First-principles data

Crystal & Space group & Case & Functional & Relative volume variation [%] \\
\hline
tetragonal AlRuLa₂O₆ & P4/mmm, no. 123 & at 16 GPa & DFT-PBEsol & -6.323 \\
rhombohedral InScN₂ & R3̄m, no. 166 & at 4 GPa & DFT-PBE & -2.110 \\
tetragonal Al₂LuLaO₆ & P4/mmm, no. 123 & at 7.5 GPa & DFT-r2SCAN & -3.134 \\
hexagonal AgLaO₂ & P6₃/mmc, no. 194 & at 20 GPa & DFT-PBE & -14.55 \\
trigonal Zr₂Si₃C₃Sn₂ & P3m1, no. 156 & at 2 GPa & DFT-r2SCAN & -1.648 \\
rhombohedral Li₂GeMoO₆ & R3̄, no. 148 & at 8 GPa & DFT-r2SCAN & -4.331 \\
Os & P63/mmc & at 7.5 GPa & DFT-PBEsol & -1.617 \\
tetragonal Sn₂GeSi & P4̄m2, no. 115 & at 3 GPa & DFT-PBEsol & -4.641 \\
2H-NbS2 & P63/mmc & at 2 GPa & PBE+D3(BJ) & -3.581 \\
rhombohedral Li₂K₂AsBr & R3m, no. 160 & at 2 GPa & DFT-PBEsol & -10.75 \\
tetragonal AgSrOF & P4/nmm, no. 129 & at 2 GPa & DFT-PBE & -2.634 \\
tetragonal Si₃C₂Sn & I4̄m2, no. 119 & at 20 GPa & DFT-PBE & -14.58 \\